Simulation summary

When a (100) slab of ordered TiTa0.5Nb0.5C2 (I-4m2) is calculated with r²SCAN, the surface energy per unit area is 1.67 J/m^2.

We ran r²SCAN on TlPd3O4 (Fm-3m) and found that its shear elastic modulus is 41 GPa and its Young's modulus is 114 GPa.

When CsAgHfSe2S (P21/m) is calculated with r²SCAN+rVV10, the B0 is 36 GPa.

When NbCuAu7In (Cm) is calculated with HSE06, the mass per unit volume is 15.84 g cm⁻³ and the formation energy ΔEcp relative to the most competing phases is 33 meV atom⁻¹.

When Na6Li16Au7 (Fm-3m) is calculated with r²SCAN, the formation energy ΔEcp relative to the most competing phases is 5 meV atom⁻¹ and the density of states at the Fermi level is 0.30 per eV per atom.

We ran r²SCAN+rVV10 on a (331) slab of VTc2As (Fm-3m) and found that its surface energy per unit area is 2.40 J/m^2.

We ran r²SCAN on Zn7Ge(SH)12F4 (C2) and found that its ΔEf is -0.76 eV/atom.

When TiNb3S6 (Pm) is calculated with r²SCAN+rVV10, the volume per atom is 17.9 Å³/atom.